DFT results

formula	system	method	remark	reaction threshold energy from thermochemistry at 0 K [eV]
gas-phase dissociative ionization e⁻ + AlCl2(Me-amd) → AlCl(Me-amd) + Cl⁺ + 2 e⁻	Me-amd: N,N'-dimethylacetamidinato	ωB97M-V//ωB97X-D3(BJ)	not checked against measurements	18.45
gas-phase DEA channel HCOOH + e⁻ → HCO⁻ + OH	parent molecule: formic acid	ωB97M-V//ωB97X-D3(BJ)	not checked against measurements	4.29
CH2Cl + F⁻ channel of DEA to gaseous CH2FCl	-	B2GP-PLYP-D3(BJ)//ωB97X-D3(BJ)	not checked against measurements	1.24
gas-phase dissociative ionization e⁻ + AsH2(NEt2) → AsH2⁺ + NEt2 + 2 e⁻	-	CCSD(T)//ωB97X-D3(BJ)	not checked against measurements	11.59
gas-phase ion-pair formation e⁻ + Ru(EtCp)(CO)2 → Ru(EtCp)(CO)⁻ + CO⁺ + e⁻	-	B2GP-PLYP-D3(BJ)//ωB97X-D3(BJ)	not checked against measurements	15.17
the gas-phase dissociative ionization e⁻ + POCl2 → POCl + Cl⁺ + 2 e⁻	-	ωB97M-V//ωB97X-D3(BJ)	not checked against measurements	14.55
gas-phase ion-pair formation e⁻ + ZrCpBr3 → ZrCpBr2⁺ + Br⁻ + e⁻	-	r²SCAN-D4//ωB97X-D3(BJ)	not checked against measurements	7.59
gas-phase DEA channel Zn(O2CH)2 + e⁻ → Zn(O2CH) + O2CH⁻	-	r²SCAN-D4//ωB97X-D3(BJ)	not checked against measurements	0.97
gas-phase ion-pair formation e⁻ + V(OMe) → V⁺ + OCH3⁻ + e⁻	-	r²SCAN-D4//ωB97X-D3(BJ)	not checked against measurements	9.35
gas-phase reaction e + AlH(NH3) → NH3⁺ + AlH + 2e	-	B2GP-PLYP-D3(BJ)//ωB97X-D3(BJ)	not checked against measurements	10.55
the gas-phase dissociative electron attachment e⁻ + ZrCl4(C2H4) → ZrCl4⁻ + C2H4	-	r²SCAN-D4//ωB97X-D3(BJ)	not checked against measurements	-1.32
the gas-phase dissociative ionization e⁻ + SiCl3(OH) → SiCl2(OH)⁺ + Cl + 2 e⁻	-	CCSD(T)//ωB97X-D3(BJ)	not checked against measurements	12.29
gas-phase dissociative ionization e⁻ + ZrCl3(OMe) → ZrCl2(OMe) + Cl⁺ + 2 e⁻	-	ωB97M-V//ωB97X-D3(BJ)	not checked against measurements	17.96
the gas-phase dissociative electron attachment e⁻ + Sn(OAc) → Sn⁻ + OAc	-	ωB97M-V//ωB97X-D3(BJ)	not checked against measurements	2.99
gas-phase dissociative electron attachment e⁻ + AlMeI2 → AlMeI + I⁻	-	r²SCAN-D4//ωB97X-D3(BJ)	not checked against measurements	0.46
SnF2(OH) + F⁻ channel of DEA to gaseous SnF3(OH)	-	CCSD(T)//ωB97X-D3(BJ)	not checked against measurements	1.41
gas-phase dissociative ionization e⁻ + Co(OMe) → Co + OCH3⁺ (rearranged) + 2 e⁻	-	ωB97M-V//ωB97X-D3(BJ)	not checked against measurements; a ground state's spin is unsure; spin-contaminated	10.27
the gas-phase dissociative ionization e⁻ + BH3(PH3) → BH3⁺ + PH3 + 2 e⁻	-	CCSD(T)//ωB97X-D3(BJ)	not checked against measurements	12.88
the gas-phase dissociative electron attachment e⁻ + SiMe3(SH) → SiMe3⁻ + SH	-	CCSD(T)//ωB97X-D3(BJ)	not checked against measurements	3.12
dissociative electron capture by gaseous SiFBr2 to give SiFBr⁻ and atomic bromine	-	r²SCAN-D4//ωB97X-D3(BJ)	not checked against measurements	1.33
gas-phase dissociative ionization e⁻ + SnCl2(OEt) → SnCl(OEt) + Cl⁺ + 2 e⁻	-	B2GP-PLYP-D3(BJ)//ωB97X-D3(BJ)	not checked against measurements	14.58
gas-phase dissociative electron attachment e⁻ + SiMe2(OiPr) → SiMe(OiPr)⁻ + CH3	-	ωB97M-V//ωB97X-D3(BJ)	not checked against measurements	2.07
gas-phase EI fragmentation pathway SbBr3 + e⁻ → SbBr2 + Br⁺ + 2e⁻	-	r²SCAN-D4//ωB97X-D3(BJ)	not checked against measurements	14.61
the gas-phase dissociative electron attachment e⁻ + WHF → WF + H⁻	-	r²SCAN-D4//ωB97X-D3(BJ)	not checked against measurements	2.37
gas-phase ion-pair formation e⁻ + Ge(O)Me2 → Ge(O)Me⁻ + CH3⁺ + e⁻	-	ωB97M-V//ωB97X-D3(BJ)	not checked against measurements	10.51
gas-phase dissociative ionization e⁻ + In(NMe2)3 → In(NMe2)2 + NMe2⁺ + 2 e⁻	-	ωB97M-V//ωB97X-D3(BJ)	not checked against measurements; a ground state's spin is unsure; the ion is taken intact, though it has a lower isomer	11.19
gas-phase dissociative ionization e⁻ + MoMeCl → MoCl⁺ + CH3 + 2 e⁻	-	CCSD(T)//ωB97X-D3(BJ)	not checked against measurements	10.45
gas-phase dissociative ionization e⁻ + As(OEt)3 → As(OEt)2 + OEt⁺ (rearranged) + 2 e⁻	-	r²SCAN-D4//ωB97X-D3(BJ)	not checked against measurements	9.52
gas-phase dissociative ionization e⁻ + SnMe3Br → SnMe3 + Br⁺ + 2 e⁻	-	r²SCAN-D4//ωB97X-D3(BJ)	not checked against measurements	15.50
RuF + H⁻ channel of DEA to gaseous RuHF	-	r²SCAN-D4//ωB97X-D3(BJ)	not checked against measurements; a ground state's spin is unsure	2.18
gas-phase DEA channel W(CO)5(NH3) + e⁻ → W(CO)4(NH3)⁻ + CO	-	PBE0-D3(BJ)//ωB97X-D3(BJ)	not checked against measurements	0.59
dissociative electron capture by gaseous AlF(NH2)2 to give Al(NH2)2⁻ and atomic fluorine	-	ωB97M-V//ωB97X-D3(BJ)	not checked against measurements	5.83